RPBE on r²SCAN geometries predicts that solute Ag atoms in VN (P$\bar{6}$m2, hexagonal) (chemical potentials bounded by the elemental phases or spontaneous vacancy formation, competing compounds not considered) (remark: not checked against measurements; this route is in doubt) has a Q$_{int}$ (equilibrium, V-rich, from the most stable site) of 9.21 eV and a Q$_{int}$ (equilibrium, N-rich, from the most stable site) of 11.15 eV.